Calculated properties

intermetallic Pt₄Cu₅Al (100) in P-1, d_slab = 8.4 Å by DFT-PBEsol → electron work function 4.98 eV